Compound & Symmetry & System & Theory & Remark & Result \\
\hline
Zr2Ti3Ge4 & P21/c & at 8 GPa & DFT (PBEsol) & - & electronic density of states near the Fermi level (within about 0.4 eV) 0.579 states/eV per atom \\
CrRhNi2 & No. 22 & (001) in-plane biaxial strain of +1.2% & DFT (PBEsol) & doubtful: it relaxed to a cell whose proportions differ from the given one's by over 8% & electronic density of states near the Fermi level (within about 0.4 eV) 1.263 states/eV per atom; largest local spin magnetic moment μ_spin 1.424 μB; average in-plane stress (tensile positive) 3.940 GPa \\
Co2PdSe4 & No. 1 & atomic ordering with P1 symmetry & r2SCAN meta-GGA & - & electronic density of states near the Fermi level (within about 0.4 eV) 0.492 states/eV per atom; configurational energy (C2/m ordering taken as zero) 31.83 meV/atom \\
tungsten pentoxide & No. 15 & (001) in-plane biaxial strain of -3% & r²SCAN+SOC & - & electronic density of states near the Fermi level (within about 0.4 eV) 0.309 states/eV per atom \\
Nb15Co & Cmmm & +0.8% uniaxial strain along [010] & r2SCAN meta-GGA & - & electronic density of states near the Fermi level (within about 0.4 eV) 1.134 states/eV per atom; strain energy per atom 0.226 meV/atom; tension-positive uniaxial stress 0.645 GPa \\
Ag5PdAl9 & R3 & +3.6% biaxial strain in the (10-10) plane & HSE12s+SOC & - & electronic density of states near the Fermi level (within about 0.4 eV) 0.264 states/eV per atom \\
Ti6Al3C2N & P6322 & -1.5% biaxial strain in the (0001) plane & MGGAC & - & electronic density of states near the Fermi level (within about 0.4 eV) 0.396 states/eV per atom \\
NbV2W9 & Immm & +1.8% shear strain between [010] and [001] & DFT (PBEsol) & - & electronic density of states near the Fermi level (within about 0.4 eV) 0.448 states/eV per atom; strain energy per atom 1.863 meV/atom; shear stress component 2.123 GPa \\
low-temperature orthorhombic lanthanum cuprate & - & (001) in-plane biaxial strain of -1% & r2SCAN meta-GGA & - & electronic density of states near the Fermi level (within about 0.4 eV) 0.145 states/eV per atom; strain energy per atom 2.170 meV/atom; average in-plane stress (tensile positive) -2.320 GPa \\
NbPt3Se6Te2 & P3m1 & - & rev-vdW-DF2 & - & electronic density of states near the Fermi level (within about 0.4 eV) 0.439 states/eV per atom \\
BaSr2CaMg4Co4Sn8 & No. 139 & same cell size and shape as BaSr2CaMg4Co4Ga8 & DFT (PBEsol) & - & electronic density of states near the Fermi level (within about 0.4 eV) 0.469 states/eV per atom \\
NiSn2P3 & Cm & - & AM05 & - & electronic density of states near the Fermi level (within about 0.4 eV) 0.286 states/eV per atom \\
Fe6ZrGe4 & R-3m & spins parallel & DFT-LDA & - & electronic density of states near the Fermi level (within about 0.4 eV) 1.099 states/eV per atom; spin polarization around the Fermi energy -44.14 %; largest local spin magnetic moment μ_spin 1.526 μB \\
Ti2MoCo6Ni3 & R3m & - & DFT (PBEsol) & - & electronic density of states near the Fermi level (within about 0.4 eV) 0.983 states/eV per atom; arithmetic mean of the Voigt and Reuss shear moduli 124.7 GPa; E_VRH 320.4 GPa; stiffness matrix element C11 425.7 GPa; stiffness matrix element C12 169.9 GPa; stiffness matrix element C13 144.0 GPa \\
Pb7SiC4 & No. 156 & P = 2 GPa & r²SCAN+rVV10 & - & electronic density of states near the Fermi level (within about 0.4 eV) 0.291 states/eV per atom \\
SrCaPtCuAl4 & C2 & Amm2 order & HSE06 hybrid DFT & - & electronic density of states near the Fermi level (within about 0.4 eV) 0.360 states/eV per atom \\
Pd2Ni & No. 139 & without spin polarization & r2SCAN meta-GGA & - & electronic density of states near the Fermi level (within about 0.4 eV) 1.880 states/eV per atom; energy with respect to the ferromagnetically initialized state 278.6 meV per Ni atom \\
HfTi2PdNi3P4 & No. 6 & P = 6 GPa & rev-vdW-DF2 & - & electronic density of states near the Fermi level (within about 0.4 eV) 0.365 states/eV per atom \\
Y2ScFe9 & No. 166 & - & DFT (PBEsol) & - & electronic density of states near the Fermi level (within about 0.4 eV) 1.068 states/eV per atom; spin polarization around the Fermi energy -13.56 %; largest local spin magnetic moment μ_spin 1.795 μB \\
Au6Pd2Sn3Sb & No. 25 & same cell size and shape as Ni6Pd2Sn3Sb & HSE06 hybrid DFT & - & electronic density of states near the Fermi level (within about 0.4 eV) 0.294 states/eV per atom \\
Gd2CuPtAl8Ge4 & C2/m & - & r2SCAN meta-GGA & - & electronic density of states near the Fermi level (within about 0.4 eV) 0.179 states/eV per atom; spin polarization around the Fermi energy 10.46 %; largest local spin magnetic moment μ_spin 7.109 μB \\
ordered Mo0.25W0.75Rh2 & No. 6 & - & HSE06 hybrid DFT & - & electronic density of states near the Fermi level (within about 0.4 eV) 0.532 states/eV per atom \\
Zr5Co2SiGe3 & No. 156 & - & r2SCAN meta-GGA & - & electronic density of states near the Fermi level (within about 0.4 eV) 0.605 states/eV per atom; spin polarization around the Fermi energy -14.14 %; largest local spin magnetic moment μ_spin 1.547 μB \\
Cr3Mo3Si2 & No. 148 & - & DFT (PBEsol) & - & electronic density of states near the Fermi level (within about 0.4 eV) 0.614 states/eV per atom \\